4H-silicon carbide (space group P63mc), Gd at the Si position, 4H, Si(k) site, q = -1, free-carrier scattering neglected, directionally averaged
functional: HSE06 (partly with r2SCAN force constants) + T-matrix and Boltzmann transport
remark: the same calculation in r2SCAN missed its lab check on dopants that give free carriers; the defect's scattering is probably a little low; from a small supercell, whose images affect the defect strongly
concentration of defects at which the phonon thermal conductivity at room temperature falls by 10%: 1.5e+18 per cm³
concentration of defects at which the phonon thermal conductivity at room temperature falls by 50%: 2.8e+19 per cm³